Calculated properties

## CoNiSi₄ (R3̄m, #166), dilute Pb solute
DFT (r2SCAN) results
solution energy of Pb relative to its pure element: 2.77 eV
solution enthalpy ΔH_sol of Pb at the solid solubility limit: 2.77 eV
lattice volume change per dissolved lead atom: 14.1 Å³

## wurtzite indium arsenide
HSE06+D3 results
ΔHf: -0.28 eV atom⁻¹
lab value: InAs (F-43m): formation enthalpy = -58.6 kJ/mol (298 K)

## RbCu₂TaTe₄ (Ama2, #40)
DFT (r2SCAN) results
V/N: 32.0 Å³/atom

## Ba₅In₂O₂ (C2/m, #12), (201̄)-oriented surface
r2SCAN+rVV10 results
E_vac − EF: 2.43 eV

## Pt₂Sn₃ (P6₃/mmc, #194), (101̄0)-oriented surface
DFT (r2SCAN) results
adsorption energy E_ads of O at the r2SCAN level: 1.25 eV
*CO adsorption energy ΔE from r2SCAN: -0.91 eV
r²SCAN adsorption energy difference ΔE_O − ΔE_CO: 2.165 eV

## RaNi₂Zn (Pmma, #51)
DFT (r2SCAN) results
remark: the magnetic order is undecided
max. atomic moment: 0.13 Bohr magnetons
magnetisation μ0M: 0.02 T
absolute spin polarisation at the Fermi level: 5 %
FM stabilisation energy against the most favourable competing order: 0.0 meV per magnetic atom

## NbF₄ (niobium tetrafluoride) (I4/mmm, #139)
r2SCAN+rVV10 results
ΔHf: -3.25 eV atom⁻¹

## BiScTe₃ (R3m, #160)
r2SCAN+rVV10 results
ρ: 6.53 g/cm³
formation energy ΔEcp relative to the most competing phases: 24 meV atom⁻¹
energy of cohesion: 3.66 eV atom⁻¹